We ran HSE06 on monoclinic Li2AgAsSeS3 (Cm) (biaxially strained by +2.4% in the (100) plane, cell otherwise fixed) and found that its average nearest-neighbour interatomic distance is 2.324 Å, its min. Ag–1NN distance is 2.607 Å and its longest Ag–neighbour distance in the first coordination sphere is 2.705 Å.
When hexagonal Sc3O (P6322) is calculated with WC, the density of states within about 0.2 eV of the Fermi energy is 1.435 states/eV per atom.
When monoclinic GaCl2 (gallium dichloride) (Cm) is calculated with HSE06, the calculated minimum vertical band gap is 4.795 eV and the m_h* (harmonic average over directions) is 0.777 m₀.
When monoclinic C7H4NiO2S7 (C2/c) (at 4 gigapascals) is calculated with TASK, the calculated E_g is 0.6 eV.